DFT results

According to HSE06 hybrid DFT, RhNiMnTa (I-4m2) (+1.5% uniaxial strain along [001]) (remark: doubtful: it relaxed to a cell whose proportions differ from the given one's by over 8%) has a density of electronic states g(E) within roughly 0.4 eV on either side of the Fermi level of 0.320 states/eV per atom, a maximum site-projected spin moment of 4.253 μB, an E<sub>strain</sub> of 1.984 meV per atom and a uniaxial stress σ (positive in tension) of 3.102 GPa. At the r2SCAN meta-GGA level, CeAsSb (P4/nmm) (remark: doubtful) shows a density of electronic states g(E) within roughly 0.2 eV on either side of the Fermi level of 0.586 states/eV per atom. According to DFT-LDA, Zn<sub>2</sub>HgCd<sub>2</sub>Te<sub>5</sub> (R3m) (remark: doubtful: it includes the strain energy of another functional's geometry) has a formation energy from the elements of -0.21 eV per atom. At the HSE06 hybrid DFT level, B2PSb (I-42d) shows a calculated min. direct gap of 1.605 eV, an isotropic shear modulus μ (Hill approximation) of 129.1 GPa, a modulus of elasticity (Hill average) of 296.4 GPa, a c<sub>11</sub> of 279.9 GPa, a c<sub>12</sub> of 67.54 GPa and a c<sub>13</sub> of 74.55 GPa. According to optB88-vdW, Al<sub>2</sub>Ga<sub>3</sub>N<sub>3</sub>Sb<sub>2</sub> (Cm) has a density of electronic states g(E) within roughly 0.2 eV on either side of the Fermi level of 0.103 states/eV per atom. According to vdW-DF2, CoPt2 (Immm) (spins parallel) has a volume of 15.8 A^3/atom. According to vdW-DF2, AlWO<sub>4</sub> (Cm) has a density of electronic states g(E) within roughly 0.4 eV on either side of the Fermi level of 0.194 states/eV per atom. According to r2SCAN meta-GGA, ZnPd<sub>3</sub>O<sub>6</sub> (Cmmm) (-1.5% uniaxial strain along [010]) has a volume of 11.0 A^3/atom. At the DFT (PBEsol) level, CdBe4S2Se3 (I-4m2) shows a Debye temperature from elastic constants of 398.1 K. According to DFT (PBEsol), pyrite-type SiO<sub>2</sub> has an isotropic shear modulus μ (Hill approximation) of 226.3 GPa, a modulus of elasticity (Hill average) of 553.1 GPa, a c<sub>11</sub> of 657.8 GPa, a c<sub>12</sub> of 168.3 GPa and a c<sub>44</sub> of 214.8 GPa. In the lab, SiO2 (amorphous) shows a Young's modulus of 73 GPa (bulk). In the lab, SiO2 (amorphous, glass) shows a shear modulus of 31 GPa. At the HSE03 level, rocksalt CdO (+0.75% uniaxial strain along [001]) shows a calculated min. direct gap of 1.901 eV. Experimentally, unstrained CdO (Fm-3m) has a smallest direct gap of 2.35 eV (295 K). At the v2-sregTM level, Pd<sub>2</sub>Pt<sub>2</sub>Co (I4/mmm) (at 5 GPa) shows a calculated band gap E<sub>g</sub> of 0.00 eV. At the HSE06 hybrid DFT level, TlC<sub>4</sub>O<sub>2</sub>F<sub>2</sub> (P-1) (remark: doubtful: it relaxed to a cell whose proportions differ from the given one's by over 8%) shows a calculated min. direct gap of 4.566 eV. At the DFT (PBEsol) level, AlSc<sub>4</sub>Mg<sub>3</sub> (P4/mmm) shows a density of electronic states g(E) within roughly 0.2 eV on either side of the Fermi level of 0.966 states/eV per atom, an isotropic shear modulus μ (Hill approximation) of 32.15 GPa, a modulus of elasticity (Hill average) of 81.25 GPa, a c<sub>11</sub> of 77.57 GPa, a c<sub>12</sub> of 44.56 GPa and a c<sub>13</sub> of 51.17 GPa. According to EAM (force field), Pd<sub>3</sub>NiCo<sub>4</sub> (R-3m) has a lowest Γ-point phonon frequency excluding acoustic modes (imaginary reported as negative) of 87.79 cm-1. At the DFT (PBEsol) level, C15 NbCo2 (Fd-3m) (-1.5% uniaxial strain along [001]) (remark: doubtful: the average over energy may be far from the value at the Fermi level itself, and can even change the other way) shows a density of electronic states g(E) within roughly 0.2 eV on either side of the Fermi level of 1.544 states/eV per atom.